Calculated properties

According to MACE-MPA-0+D3(BJ) (machine-learned potential), Sr4PBiO in I4mm has a volume of 28.7 Å³ per atom.

At the PBEsol level, orthorhombic Ge3 Pd3 Ta1 Ti2 in Amm2, orthorhombic shows a volume of 15.3 Å³ per atom.

At the SCAN+rVV10 level, tetragonal Pt1 Sr1 Te1 in I4₁md, tetragonal shows a formation energy of -1.25 eV per atom.

At the r2SCAN+D3(BJ) level, monoclinic Bi1 In1 O6 Sr2 in C2/m, monoclinic shows a mean electronic relative permittivity of 4.766 and a long-wavelength refractive index (mean over directions) of 2.183.

According to r2SCAN+D3(BJ), MgSnP2O8 in C2/m (-1.5% biaxial strain in the (100) plane) has a mean electronic relative permittivity of 2.894 and a long-wavelength refractive index (mean over directions) of 1.701.

At the HSE06@PBE level, Mg2SiGeO6 in R3 shows a calculated band gap of 6.54 eV.

According to PET-OMat-S (machine-learned potential), orthorhombic C4 Nb1 Ti3 in Cmmm, orthorhombic has a volume of 10.5 Å³ per atom.

According to PET-MAD-S 1.6 (machine-learned potential), monoclinic Ga2 Sb1 Se2 Te2 in Cm, monoclinic has a volume of 30.5 Å³ per atom.